Computed values

We ran r²SCAN on a substitutional indium impurity at the tin site (In(Sn)) (site 2 of 2) in trigonal SnGe2 (P3m1) (1/8 substitution) (remark: doubtful: it includes the strain energy of another functional's geometry) and found that its substitution energy is 0.19 eV.